Calculated properties

| Compound | Space group | System | Method | Remark | Result | measured |
|---|---|---|---|---|---|---|
| trigonal Rb<sub>2</sub>Sb<sub>2</sub>Al<sub>2</sub>O<sub>7</sub> | P-3m1 | substitutional S on the O site (5-fold site), 1-in-14 replacement | hybrid DFT (HSE06) | - | a-axis lattice constant 5.759 Å; lattice constant c 8.834 Å; average distance from the dopant site to its 2 nearest neighbors 2.324 Å; relative change in volume per atom 5.567 % | - |
| zincblende ScN | - | - | HSE06+BSE | - | E<sub>b</sub> (lowest direct exciton) 0.424 eV; optical gap (lowest bright exciton) 3.312 eV; optical reflectivity at a wavelength of 589 nm 19.55 %; optical constant n at 589 nm 2.585 | ScN (Fm-3m): refractive index = 2.46 |
| rhombohedral V<sub>11</sub>Ti<sub>2</sub> | R-3m | neutral vacancy on the vanadium sublattice (6-fold site), V-rich case, periodic cell with 52 atoms | DFT-PBEsol | - | energy of formation 0.74 eV | - |
| orthorhombic Cu<sub>2</sub>NiSc<sub>3</sub> | Cmmm | - | DFT-PBEsol | - | theoretical E<sub>g</sub> 0.00 eV | - |
| Cs3IrH6 | Fm-3m | - | SevenNet-l3i5+D3(BJ) (machine-learned potential) | - | longitudinal wave velocity of the polycrystalline aggregate 2.734 km s⁻¹; polycrystalline shear wave velocity 1.140 km s⁻¹; θ<sub>D</sub>^el 146.1 K | - |
| orthorhombic MoTi<sub>2</sub>ZrGe<sub>8</sub> | C222 | - | DFT-PBEsol | - | density of electronic states g(E) within roughly 0.4 eV on either side of the Fermi level 0.406 states/eV per atom; mixing energy relative to ZrTiGe<sub>4</sub> and TiMoGe<sub>4</sub> in the F222 structure -7.288 meV atom⁻¹ | - |
| cubic ZnAu<sub>2</sub>Mn(110) | Fm-3m | 6.6 Å thick | MACE-MPA-0 (machine-learned potential) | - | γ<sub>surf</sub> 0.80 J m⁻² | - |
| monoclinic AlB<sub>2</sub>AsPSb | Cm | - | DFT (LDA) | doubtful: it includes the strain energy of another functional's geometry | mixing energy relative to AlB<sub>2</sub>P<sub>2</sub>Sb and AlB<sub>2</sub>As<sub>2</sub>Sb in the P3m1 structure 0.464 meV atom⁻¹ | - |
| rhombohedral Zr<sub>2</sub>Al<sub>4</sub>C<sub>5</sub> | R-3m | substitutional Au on the Zr site, 1-in-8 replacement | hybrid DFT (HSE06) | - | density of electronic states g(E) within roughly 0.4 eV on either side of the Fermi level 0.151 states/eV per atom | - |
| trigonal NiHf<sub>6</sub>Te<sub>2</sub> | P31m | neutral Ni on the Hf site (14-fold site), 27-atom cell, chemical potentials of the pure elements | SevenNet-l3i5 (machine-learned potential) | - | energy of formation 0.75 eV | - |
| ordered PdTeSe<sub>0.5</sub>S<sub>0.5</sub> | - | substitutional B on the Se site in a sheet, 1-in-4 replacement | DFT (LDA) | - | density of electronic states g(E) within roughly 0.4 eV on either side of the Fermi level 0.489 states/eV per atom | - |
| GeBiTe3 | P21/m | Si substituting for Bi, 12.5% Si | optB88-vdW | - | density of electronic states g(E) within roughly 0.4 eV on either side of the Fermi level 0.605 states/eV per atom | - |
| triclinic SbBO<sub>3</sub> | P-1 | 2D sheet, 2-layer slab | rVV10 | - | m<sub>e</sub>* 1.28 m0 | - |
| BeZn2STe2 | P63mc | (10-10) surface, 3.5 Å film | SOGGA | - | electron affinity χ 3.08 eV | - |
| monoclinic Ta<sub>4</sub>Hf<sub>3</sub>C<sub>7</sub> | C2/m | neutral vacancy on the Ta sublattice (site 2 of 2), calculated in a cell of 42 atoms | DFT (r2SCAN) | - | mean outward relaxation of the nearest neighbours around the defect 0.050 Å; maximum displacement of a host atom from its unrelaxed position 0.115 Å | - |
| TaMo3S4Se4 | P1 | P substituting for Se (site 3 of 4), 1 in 8 | HSE06+D3(BJ) | - | density of electronic states g(E) within roughly 0.4 eV on either side of the Fermi level 0.245 states/eV per atom | - |